DFT results

* LaGe contact on Ge(110): r2SCAN interfacial energy 0.49 J/m²
* Pnma Ca2Ge(011) on I-42d CuGaS2(110): r2SCAN+rVV10 with HSE06 band edges E_v(Ca₂Ge) - E_v(CuGaS₂) 1.65 eV, E_c(Ca₂Ge) - E_c(CuGaS₂) 0.16 eV
* La₃Sn₇ contact on Si(110): r2SCAN interfacial energy 0.51 J/m²
* interface of K₀.₅Na₀.₅Ta₀.₅Sb₀.₅O₃ with LaAlO₃, (001) orientation, at the in-plane lattice constant of LSAT: a dielectric-dependent hybrid with spin–orbit coupling E_v(K₀.₅Na₀.₅Ta₀.₅Sb₀.₅O₃) - E_v(LaAlO₃) -0.670 eV, calculated band gap E_g of K₀.₅Na₀.₅Ta₀.₅Sb₀.₅O₃ 5.485 eV, calculated band gap E_g of LaAlO₃ 5.449 eV
* largely disordered MgPt gate on amorphous HfSiO₄: r2SCAN (remark: a learned potential made the glass) workfunction of the detached gate metal 3.407 eV, W_sep (unrelaxed) 2.428 J/m²
* LaGa₂(10-11)/InP(110): r2SCAN+rVV10 minimum interfacial distance 2.42 angstrom, interface dipole potential step ΔV -0.58 eV
* trigonal Si₃N₄(10-10)/LaCuOS(102): r2SCAN+rVV10 work of separation (WoS) 1.63 J/m², minimum interfacial distance 1.59 angstrom, interface dipole potential step ΔV 0.53 eV
* Co2Si-type Ni₂Si(101) covered by Re(0001): r2SCAN+rVV10 interfacial cleavage energy 4.57 J/m², adhesion work (no more than twice the surface energy of the metal) 4.57 J/m², θ_c 65 °, interlayer distance at the interface 1.85 angstrom
* Ba₃Ni gate on amorphous SiO₂: r2SCAN (remark: a learned potential made the glass) effective work function of the metal on the dielectric 2.696 eV, workfunction of the detached gate metal 2.268 eV
* Zr₂InN(0001)/Si(111): r2SCAN+rVV10 minimum interfacial distance 2.62 angstrom
* P63mc AlN(10-10) on Im-3m Fe(110): r2SCAN+rVV10 (remark: an idealized interface; this method failed its lab check) high-frequency (clamped-ion) inverse interface capacitance -1.5 m²/F, clamped-ion equivalent oxide thickness change ΔEOT -0.5 angstrom
* ilmenite-type ZnTiO₃(0001) covered by Cu(111): r2SCAN+rVV10 interlayer distance at the interface 2.04 angstrom